Computed values

With r²SCAN, we obtain for ZnTcO3F3 [Pmn21] a magnetic moment of 0.00 μ_B/atom. Calculations on Ir3PtSn4 [Pmna] with r²SCAN yield an E_f of -0.35 eV per atom. Calculations on LiV3O4 [Cmmm] with r²SCAN yield a D_calc of 5.06 g/cm^3, a decomposition energy (negative if stable) of 11 meV per atom, a cohesive energy (E_coh) of 5.79 eV per atom and a DOS(EF) of 0.34 per eV per atom. Calculations on the (01-12) face of CuZn32Se32 [R3m] with PET-MAD, on structures that it relaxed and DFT didn't (remark: on the first side of (01−12), next to Cu) yield a MLIP activation barrier Ea for CH4 dissociation from the gas phase at MLIP-optimized geometries of 1.22 eV, an activation energy for CH4* dissociation (ML potential energies and geometries) of 1.51 eV and a transition-state energy for CH4 dissociation (MLIP energies and geometries) of 1.22 eV.